DFT results

Formula & Symmetry & Case & Method & Remark & Result \\
\hline
zinc-blende GeSi & F-43m & Be on Ge's site, ordered model, charge -2, no free-carrier scattering, 1e20 defects/cm³ & r²SCAN + T-matrix and Boltzmann transport & this method missed its lab check on dopants that give free carriers; the real, disordered material conducts heat much less well & lattice thermal conductivity at 300 K (free paths limited by boundaries to 20 nm) 8.53 W/(m K); lattice thermal conductivity at 300 K (free paths limited by boundaries to 100 nm) 20.0 W/(m K); lattice thermal conductivity at 300 K (free paths limited by boundaries to 1000 nm) 44.0 W/(m K) \\
H at the Cu(111)/Al-terminated wurtzite AlN(0001) coincidence interface & - & A = 0.72 nm² per solute, coincidence lattice of 13:9 surface meshes, azimuthal rotation 13.9°, AlN strained by -2.2% and -2.2% & DFT (r2SCAN) & not checked against measurements; an idealized interface, with no sites tried inside the AlN; the conductor would break within itself first; includes a transfer of charge that parted faces wouldn't have & free-surface segregation energy from an interstitial site in bulk Cu (negative if bound) (solute on the AlN fracture surface) -1.39 eV \\
threefold-coordinated Ge with two Si and one Ge neighbours and an unpaired dangling bond, near SiO$_{2}$ on relaxed Si$_{0.5}$Ge$_{0.5}$(001) & - & 0.5 Å into the Si0.5Ge0.5 from interface 2, total charge 0, reaction: Ge• + H2 → Ge-H + H & HISS + transition-state theory with a kT/h prefactor & one path at one site in one model; the released atom ends up bonded, not free; the same calculation in HSE06 missed its lab check & log10 of the zero-point-corrected forward rate per second (at 125 °C) -3.8; log10 of the zero-point-corrected forward rate per second (at 400 °C) 3.3 \\
low-density amorphous structure of InGaZnO$_{4}$ at 5.53 grams per cubic centimetre & - & O atom (bonded to 4 In at 2.05 to 2.27 Å), defect-free quenched configuration #5 & LAK on r²SCAN geometries & such values missed their lab check; a learned potential made the glass & quadrupole coupling C_Q of ¹⁷O 1.60 MHz \\